Simulation summary

Q: What does r²SCAN-D4//ωB97X-D3(BJ) give for gaseous AcOtBu (name: tert-butyl acetate)?
A: The adiabatic ionization energy is 9.19 eV.

Q: What does r²SCAN-D4//ωB97X-D3(BJ) give for gaseous SiH3I (name: iodosilane)?
A: The adiabatic ionization energy is 9.47 eV.